crystal  symmetry  method  volume [Å³ per atom]
Mg2FeAlMo2O8  Pmma  r2SCAN+U  11
Ga3Ge2  P-3m1, No. 164  DFT (r2SCAN)  21
Cu3NiO4  P-1, No. 2  r2SCAN+U  10
Mn3ZrS5  C2/m, No. 12  r2SCAN+rVV10  18